(101) surface of α-cristobalite SiO2 with a single-silanol density of 4.9 nm⁻², etch step (*O)3SiCl + HCl(g) + H2O(g) → (*O)2SiCl2 + *OH + H2O(g) (HCl breaking the Si-O back bond, with H2O as the proton's relay), computational cell spanning 1.63 nm² in the surface plane by HSE06-D3(BJ)//r²SCAN+rVV10 (remark: not checked against measurements; a better way to the gas may need less) → desorption energy of the gaseous product 0.34 eV